Crystal; Case; Theory; Remark; Change in vacuum level on adsorption (after minus before) [eV]
a-Si3N4 surface at coverages of 4.3 nm⁻² for NH2 and 4.3 nm⁻² for NH; intact adsorbed pyridine, coverage 0.86 per nm²; r2SCAN on r2SCAN+rVV10 geometries; "one small patch, and a learned potential made the glass; the surface is metastable, as it has a lower form"; -0.56